Computed values

| Formula | Case | Functional | E_surf [J/m^2] | measured |
|---|---|---|---|---|
| hcp Co | (10-10) slab, 10.6 Å thick | SevenNet-0 (machine-learned potential) | 2.0 | Co (β (HCP), P63/mmc): mean surface energy 2.1 J/m² |